DFT results

formula & space group & case & method & remark & result & experimental value \\
\hline
BrI$_5$Rb$_2$Si & I4mm & (100) slab, 15.8 Å film & CHGNet 0.3.0 (machine-learned potential) & - & surface energy 0.02 J/m² & - \\
ClINi & R3m & 2D slab, 1 layer & HSE03 & doubtful & ionization potential 5.60 eV & - \\
Cu & Fm$\bar{3}$m & (001) slab, 3.6 Å film & PBE+D3(BJ) & - & work function 4.78 eV & work function 4.59 eV (fcc, single crystal, (001) face) \\
ClHK$_2$ & R$\bar{3}$m & V$_{\mathrm{H}}^{×}$ center, 28-atom cell & LAK & - & net spin moment of the cell 1 μB; largest spin moment on one atom 0.014 μB & - \\
CNTiV & P4/mmm & (110) slab, 10.4 Å film & r2SCAN+rVV10 & - & density of states within about 0.2 eV of the Fermi level 0.584 states/eV per atom & - \\
BCV & P$\bar{6}$m2 & (11$\bar{2}$0) slab, 4.1 Å film & GGA-PBE & doubtful & density of states within about 0.2 eV of the Fermi level 0.329 states/eV per atom & - \\
LaCuNCl & R3m & (11-20) surface, 8.0 Å film & GGA-PBE & - & mean distance to the nearest neighbour 2.013 Å; distance between the film's outermost nuclei 6.452 Å & - \\
NbSe$_3$TeW & P3m1 & - & rev-vdW-DF2 & - & lattice constant a 3.436 Å; lattice constant c 13.11 Å & - \\
ordered AlAs$_{0.75}$P$_{0.25}$ & P$\bar{4}$3m & - & GGA-PBE & - & bulk modulus 71 GPa & - \\
Au2AgPd & P-6m2 & (11-20) surface, 5.8 Å film & GGA-PBE & - & mean distance to the nearest neighbour 2.752 Å; distance between the film's outermost nuclei 4.247 Å; shortest distance between two atoms 2.731 Å & - \\
ordered In$_{0.4}$Al$_{0.6}$As & Imm2 & (100) slab, 6.2 Å film & GGA-PBEsol & - & mean distance to the nearest neighbour 2.489 Å; distance between the film's outermost nuclei 4.743 Å; shortest distance between two atoms 2.430 Å & - \\
ordered Ga$_{0.6}$Al$_{0.4}$As & Cm & (010) slab, 4.0 Å film & GGA-PBEsol & - & ionization potential 5.42 eV & - \\
ordered Sn$_{0.2}$Si$_{0.6}$Ge$_{0.2}$C & C222$_1$ & - & MACE-MPA-0 (machine-learned potential) & - & formation energy 0.10 eV per atom & - \\
cubic O$_3$PbTi & Pm$\bar{3}$m & - & GGA-PBEsol & - & lattice constant a 3.921 Å; density 8.345 g/cm³; mean distance to the nearest neighbour 2.123 Å; mean distance from Pb to its 12 nearest neighbours 2.773 Å & a = 3.964 Å (cubic perovskite, cubic phase); O3PbTi (P4mm): density 7.9 g/cm³ (single crystal) \\
ε-Ag3Sn & Pmmn & (100) surface, 7.3 Å film & GGA-PBE & - & work function 4.35 eV & - \\
Li2FeCl4 & Cmmm & neutral Cl-on-Li antisite, 28-atom cell & GGA-PBE & - & density of states within about 0.4 eV of the Fermi level 0.353 states/eV per atom; spin polarisation near the Fermi level -58.44 %; net spin moment of the cell 17.75 μB; largest spin moment on one atom 3.777 μB & - \\